| Compound | Symmetry | Method | Remark | Result |
|---|---|---|---|---|
| tetragonal GaCs4Br5 | I4 | LAK | doubtful | hole mass (harmonic mean over directions) 2.832 m_e |
| tetragonal Zn4GeSe5 | I4 | vdW-DF2 | doubtful | hole mass (harmonic mean over directions) 0.480 m_e |
| orthorhombic TiSi3C4 | Pmm2 | GFN1-xTB (tight binding) | doubtful | hole mass (harmonic mean over directions) 2.528 m_e |
| trigonal Al3AsSb2 | P3m1 | DFT-PBEsol | - | hole mass (harmonic mean over directions) 0.182 m_e; shear modulus (Hill average) 31.26 GPa; Young's modulus (Hill average) 79.54 GPa; elastic constant C11 104.7 GPa; elastic constant C12 36.75 GPa |
| CdInAsS | R3m | r2SCAN-L | - | hole mass (harmonic mean over directions) 0.095 m_e |
| monoclinic Be2Si2P3Sb | C2 | PBEsol+D3(BJ) | - | hole mass (harmonic mean over directions) 0.258 m_e |
| Sn4S6TeSe | P3m1 | DFT (LDA) | - | hole mass (harmonic mean over directions) 0.494 m_e |
| monoclinic NbBiBa2O6 | C2/m | DFT-r2SCAN | doubtful | hole mass (harmonic mean over directions) 0.390 m_e |
| tetragonal Ca2LiPO | P4/mmm | rMS-RPBEl | - | hole mass (harmonic mean over directions) 0.262 m_e |
| rhombohedral Al2Bi2BaO7 | R32 | AM05 | doubtful | hole mass (harmonic mean over directions) 4.359 m_e |
| trigonal ZnCdMg4O6 | P-3m1 | DFT-PBEsol | - | hole mass (harmonic mean over directions) 1.232 m_e; shear modulus (Hill average) 89.02 GPa; Young's modulus (Hill average) 225.4 GPa; elastic constant C11 289.8 GPa; elastic constant C12 96.95 GPa |
| tetragonal Zn2CdMgSe4 | I-42m | DFT-r2SCAN | - | hole mass (harmonic mean over directions) 0.351 m_e |